Simulation summary

Co (P6_3/mmc, no. 194) (under a constant hydrostatic pressure of 8 GPa, in tension along [0001], other stresses relaxed, stress and strain counted from the hydrostatic state) was studied in PBEsol (remark: past the first instability in PBEsol), where its H(ε = 27.5%) − H(ε = 0) in tension equals 577.1 meV/atom, its H(ε = 30%) − H(ε = 0) in tension equals 647.9 meV/atom, its H(ε = 32.5%) − H(ε = 0) in tension equals 718.3 meV/atom, its H(ε = 35%) − H(ε = 0) in tension equals 788.1 meV/atom and its H(ε = 37.5%) − H(ε = 0) in tension equals 856.9 meV/atom. A C atom (bonded to 3 H and N; one of 8 alike) of intact adsorbed Ti(NMe2)4 on surface-hydroxylated m-ZrO2(-111) (4.5 OH_br/nm²) (coverage 0.75 per nm²) was studied in r2SCAN on r2SCAN+rVV10 geometries (remark: a bond of the surface opens), where its C Bader charge (ground state) equals 0.39 e, its final-state partial charge on C from Bader analysis, including the charge of the core hole equals -0.73 e, its adsorbate Bader electron gain in the core-hole state (overstates charge transfer) equals 0.13 and its initial-state C 1s CLS range over like atoms (max − min) equals 0.44 eV. An O atom (bonded to 1 In and 2 Zn; 3.64 Å from the defect) at an O vacancy holding one H (charge +1; as H on metal; the missing O was bonded to 1 In and 2 Zn; nearest metals Zn at 1.7 Å, Zn at 1.9 Å, In at 2.2 Å, Zn at 3.3 Å and Zn at 3.5 Å) in amorphous InZnO_x (In/Zn = 1/1) was studied in r²SCAN (remark: not checked against measurements; a learned potential made the glass; without the cell's charged background, about 0.2 eV higher per unit of positive charge; with the core hole its sign may differ), where its initial-state oxygen 1s core-electron binding energy minus its mean value in the film without defects equals -0.30 eV and its O 1s binding energy shift in the initial-state approximation, relative to the same atom without the defect equals 0.10 eV. a bilayer of WSiGeN4 (N-Ge-N-W-N-Si-N from the bottom) on WSi2N4 in AbBcBbA BaAcAaB stacking (sites lettered from the bottom, anions in capitals, strained to a common lattice) was studied in r2SCAN+rVV10 (remark: not checked against measurements), where its Γ-point valence band edge referenced to the upper vacuum level equals -4.506 eV, its proportion of the valence-band-edge state localised in layer 1 from the bottom equals 98 %, its proportion of the valence-band-edge state localised in layer 2 from the bottom equals 2 %, its conduction band minimum at K relative to the top vacuum level equals -3.102 eV, its layer-resolved CBM weight (layer 1, numbered bottom to top) equals 0.00 % and its layer-resolved CBM weight (layer 2, numbered bottom to top) equals 100 %. the pre-reaction complex of the gas-phase protolysis InCl2F + HF → InClF2 + HCl (singlet) was studied in r2SCAN-D4//ωB97X-D3(BJ) (remark: not checked against measurements), where its relative enthalpy at 298 K (vs. separated reactants) equals -46.0 kJ mol⁻¹. Within PBE0-D3(BJ)/SMD//B3LYP-D4, the aqueous Hf(OH)F2-OHf(OH)3 + H3PO4 reaction (Hf–O cleavage, HfO2 cluster model) (3 further explicit waters, etchant at 1 mol/L, a path on which the metal first binds the new group) (remark: this method missed its lab check; in ωB97M-V/SMD it lies below a neighboring minimum, so is no barrier from that side; includes the metal's uptake of water; the metal may hold too few waters; forms with a further bridge, which can be much lower, were left out) is found to have a Gibbs free energy of the second transition state (H transfer) relative to the separated reactants at 25 °C of -112.2 kJ mol⁻¹. Within r2SCAN+rVV10//rev-vdW-DF2, the decomposition of SiH2I2* to SiHI2* + H* over silicon-terminated Mo3Si(110) with preadsorbed oxygen (17.0 atoms/nm²) (1.35 nm² cell) (remark: the same calculation in rev-vdW-DF2 missed its lab check on clean surfaces' barriers; the layer has a lower arrangement that the search missed; the barrier may be too high, as the path starts above the reactants' lowest state; the saddle has no imaginary mode on a rigid slab; the surface itself rearranges; counts from the reactant's rearranged layer; the top may be too high, as its layer is in a higher form than the reactant's; the search may have missed a lower arrangement of the layer; may include a further rebuilding of the surface; the saddle is mainly another motion than the bond's breaking; it binds differently on the clean surface) is found to have a change in transition-state energy from the clean surface, with both energies relative to the gas of 1.53 eV. Within r2SCAN+rVV10 on r2SCAN geometries, the recoil ejection of GeCl from the surface of Si0.5Ge0.5(100)-2×1:H (one per dimer atom) after H→Cl exchange at 6.5 per nm² (kick along the outward normal to the group GeCl as a whole, which has 3 Ge-Si bonds to the surface and whose Ge lies 2.09 Å below the highest atom, 1.22 nm² cell at 0 K) (remark: not checked against measurements) is found to have a neutral GeCl removal energy at frozen geometry of 5.71 eV.